DFT results

crystal & space group & system & functional & remark & result \\
\hline
zinc-blende GaAs & F-43m & Ga on As's site, in its lowest form at each charge & DD-r2SCAN & the spin is unsure & (−/0) thermodynamic transition level above the valence band edge 0.37 eV; pressure coefficient of ε(0/-1) − EV -15 meV/GPa; pressure coefficient of the energy separation from the (0/-1) level up to the CBM 129 meV/GPa \\
zinc-blende SiGe & F-43m & vacancy of Ge next to interstitial O, an ordered alloy, net spin 0 μB at charge 0 and 1 μB at charge -1, in a metastable form at charge -1 & r2SCAN meta-GGA & this method missed its lab check & (−/0) thermodynamic transition level above the valence band edge 0.43 eV; (−/0) thermodynamic transition level below the conduction band edge 0.34 eV \\